{"formula": "Ba2SrNbO6", "sg": "C2/m", "xc": "DFT-HSE06", "largest absolute integrated magnetization in any O atomic sphere [μB]": 0.28}
{"formula": "Ca2Co2CP2", "sg": "C2/m", "xc": "DFT-HSE06", "largest absolute integrated magnetization in any Co atomic sphere [μB]": 1.20}